Simulation summary

| Compound | Space group | Case | Method | Remark | Result |
|---|---|---|---|---|---|
| OsAl | Pm-3m | Ru on Al's site, rich limits set by the pure elements or spontaneous vacancies, ignoring other compounds | RPBE on r²SCAN geometries | not checked against measurements | heat of solution of bulk ruthenium at the Os-rich limit 1.13 eV; heat of solution of bulk ruthenium at the Al-rich limit 1.85 eV |
| TiAlN$_{2}$ | I4$_{1}$/amd | Ar at a vacancy trap on the Ti sublattice, Ar next to 6 N and 7 Ti and 5 Al, one Al atom moved from its own site to a site of Ti, including the vacancy's formation, Ar taken from Ar gas, removed Ti referred to the pure element | r²SCAN+rVV10 on rescaled r²SCAN geometries | not checked against measurements | energy of solution ΔE$_{sol}$ (ZPE not included) 10.93 eV; ZPE-corrected solution energy (ZPE from r2SCAN) 10.99 eV |